Q: What does MACE-MPA-0 (machine-learned potential) give for Hf1 O6 Sr2 Zr1 (space group P4/mbm)?
A: The ΔE_f is -3.47 eV per atom.

Task: estimate the PBEsol result for Oᵢ⁰ in Ir (calculated in a cell of 27 atoms).
Answer: largest host-atom relaxation distance 0.177 Å

Q: What does PET-OMat-S (machine-learned potential) give for the (10-10) surface of wurtzite GaP (space group P63mc) (6.6 Å film)?
A: The γ_surf is 0.63 J/m^2.
As measured, GaP (F-43m) has a surface energy of 2 J/m² (single crystal, (111) face, indentation bend fracture).

Task: estimate the HSE06 result for rock-salt CaTe(110) (4.5 Å thin film).
Answer: ionization potential (IP) 5.24 eV

Task: estimate the PBE+D3(BJ) result for the (11-20) surface of Ga2NP (space group R3m) (7.1 Å film).
Answer: calculated E_gap 0.98 eV

Q: What does PBEsol give for Ge1 Ni1 Ru3 Si1 (space group Pmn2₁)?
A: The average volume per atom is 12.7 Å³ per atom.

Q: What does rev-vdW-DF2 give for V_{Mo}⁰ (site 1 of 2) in Mo2 Nb1 S8 W1 (space group Pmm2) (calculated in a cell of 24 atoms)?
A: The DOS near E_F (about ±0.4 eV) is 0.599 states/eV per atom.

Q: What does PBEsol give for the (100) surface of Mn2CoNiP2 (space group Pmn21) (5.1 Å film)?
A: The DOS near E_F (about ±0.2 eV) is 0.726 states/eV per atom, the spin polarization around the Fermi energy is -10.62 % and the largest single-site spin moment (m_max) is 3.189 Bohr magnetons.

Q: What does rVV10 give for a neutral Sc vacancy (next to 3 Se and 3 Te) in GeSc2Se2Te2 (space group R3m) (28-atom cell)?
A: The mean outward displacement of first-shell atoms from the defect site is 0.008 Å and the largest host-atom relaxation distance is 0.594 Å.

Task: estimate the PBE result for Si_{As} (next to 6 Ca and 3 Hg) in As2 Ca3 Hg3 P1 (space group P3) (1 in every 6 substituted).
Answer: DOS near E_F (about ±0.4 eV) 0.346 states/eV per atom

Q: What does PBE give for Ir1 Ni3(11-20) (space group R-3m) (6.5 Å thin film)?
A: The DOS near E_F (about ±0.2 eV) is 1.809 states/eV per atom, the spin polarization around the Fermi energy is -42.11 % and the largest single-site spin moment (m_max) is 0.753 Bohr magnetons.

Task: estimate the r²SCAN result for the (10-10) surface of Pd2As (space group P-62m) (11.6 Å film).
Answer: γ_surf 0.88 J/m^2

Task: estimate the r²SCAN+D3(BJ) result for 3R-MoSe2 (space group R3m).
Answer: unit cell dimension a 3.305 Å and c-axis lattice parameter 19.44 Å
Experimentally, MoSe2 (R3m) has a = 3.296 Å (3R).

Task: estimate the PET-OMat-S (machine-learned potential) result for Ag2 As2 S3 Se3 (space group Cm).
Answer: average volume per atom 25.7 Å³ per atom

Q: What does r²SCAN give for Nb_{Ti} (site 3 of 3) in C2 Hf1 N2 Ti3 (space group Pm) (1 in every 12 substituted)?
A: The unit cell dimension a is 5.354 Å, the unit-cell parameter b is 3.095 Å, the c-axis lattice parameter is 5.371 Å, the mean distance between the dopant and its 6 nearest neighbours is 2.181 Å and the ΔV/V (per-atom volumes) is 0.817 %.

Task: estimate the PBE+D3 result for V_{P}⁰ in Cd2 I1 P1 (space group P3m1) (36 atoms per supercell, pure elements as reference) (remark: doubtful: it includes the strain energy of another functional's geometry).
Answer: energy of formation 0.83 eV

Q: What does PBEsol give for Hf1 O8 Ti1 Zr2 (space group P-42m)?
A: The crystal density is 6.974 g cm⁻³, the mean NN distance is 1.984 Å, the unit cell dimension a is 5.043 Å, the c-axis lattice parameter is 5.025 Å, the mean Hf–neighbor distance (4 nearest neighbors) is 2.069 Å and the mean Ti–neighbor distance (4 nearest neighbors) is 1.855 Å.

Q: What does PBE give for Al1 Ga1 In1 P3(11-20) (space group P3m1) (6.0 Å thin film)?
A: The γ_surf is 0.73 J/m^2.

Task: estimate the SCAN result for Pb substituting for Lu in LuScB2S6 (space group R-3) (1 in 4) (remark: doubtful).
Answer: total spin magnetic moment of the cell 0.500 Bohr magnetons and largest single-site spin moment (m_max) 0.064 Bohr magnetons

Task: estimate the PBE result for the (001) surface of pyrite-type NiAs2 (space group Pa-3) (11.6 Å film).
Answer: DOS near E_F (about ±0.2 eV) 0.286 states/eV per atom

Q: What does r²SCAN give for Zn_{Al} in Al1 Ba2 O6 Ta1 (space group Fm-3m) (1 in every 4 substituted)?
A: The largest single-site spin moment (m_max) is 0.122 Bohr magnetons.

Task: estimate the r²SCAN result for C_{N} in Mo1 N1 (space group P6₃/mmc) (1 in every 16 substituted).
Answer: DOS near E_F (about ±0.4 eV) 0.385 states/eV per atom

Q: What does rev-vdW-DF2 give for a free-standing 2D crystal of ordered FeS₀.₅Se₀.₅ (space group P4mm) (1L)?
A: The DOS near E_F (about ±0.2 eV) is 0.614 states/eV per atom.

Q: What does PBEsol give for Al1 B2 Ga1 P4 (space group P-42m)?
A: The ΔE_f is -0.22 eV per atom.